Simulation summary

| formula | space group | functional | result |
|---|---|---|---|
| BaYZn₂Ge₂ | P6₃/mmc, no. 194 | DFT-r2SCAN | elastic constant (C11) 144 GPa; elastic constant (C12) 36.8 GPa; elastic constant (C13) 28.8 GPa; elastic constant (C33) 97.3 GPa; elastic constant (C44) 39.5 GPa |
| YSF | C2/m, no. 12 | DFT-r2SCAN | electron mass (along a) 0.54 m_e; electron mass (along b) 0.87 m_e; electron mass (normal to the ab plane) 3.0 m_e |
| Pb6SeS5 | C2/m | DFT-HSE06 | computed least direct gap 0.79 eV; computed band gap with spin-orbit coupling 0.28 eV; computed least direct gap with spin-orbit coupling 0.28 eV |
| C₉H₉N₃O₆RbS₂V | P1̄, no. 2 | r2SCAN+rVV10 | mean Bader charge (S) -0.04 e |
| Y₂GeCl₂ | P3̄m1, no. 164 | r2SCAN + SOC | valence spin splitting 0.00 meV; valence spin splitting coefficient α 0.00 eV Å; conduction spin splitting 0.00 meV; conduction spin splitting coefficient α 0.00 eV Å |
| SrPoO₃·H₂O | P2₁/c, no. 14 | r2SCAN+rVV10 | field gradient Vzz (Sr) 4.53 ×10²¹ V/m²; field gradient's asymmetry (Sr) 0.80; quadrupole coupling size (Sr) 33.4 MHz; highest NQR line (Sr) 5.27 MHz; field gradient Vzz (Po) -75.6 ×10²¹ V/m²; field gradient's asymmetry (Po) 0.14 |
| Fe₂NiIr₃ | Cmmm, no. 65 | DFT-r2SCAN | nearest neighbours (Ni–Ir) 2.59 Å; nearest neighbours (Fe–Ir) 2.60 Å |
| RbNiPaS₃ | Cmcm, no. 63 | r2SCAN shifted to the HSE06 gap | computed onset above band gap 0.06 eV; onset of direct absorption at 10 per μm 1.87 eV; efficiency of an ideal solar cell 0.5 μm thick by direct absorption 29.8 % |